First-principles data

Crystal	Symmetry	System	Method	Remark	Highest phonon wavenumber at q = 0 (without LO–TO splitting) [cm^-1]
AlCoMn2	#216	-0.5% uniaxial deformation along [001]	r2SCAN meta-GGA	without LO-TO splitting	338
AuPdSrSi2	#119	-	MACE-MPA-0 (machine-learned potential)	without LO-TO splitting	314
Pd3W	#139	under 2.5 GPa	PET-OMat-S (machine-learned potential)	without LO-TO splitting	215
HgZn3Se4	P-43m	-	DFT (PBEsol)	without LO-TO splitting	211